## bare W(100) slab, one impact of a neutral 8 eV He atom, incident along the normal, on a line that passes 1.18 Å from W at the top and 1.79 Å from W at the top, slab at 0 K, depths below the host's highest atom, negative above it
r2SCAN molecular dynamics results
remark: one trajectory, not a mean
projectile KE after 25.3 fs: 4.14 eV
projectile KE after 33.9 fs: 4.18 eV
projectile KE after 38.1 fs: 6.46 eV
projectile KE after 41.7 fs: 7.16 eV
projectile KE after 48.7 fs: 7.35 eV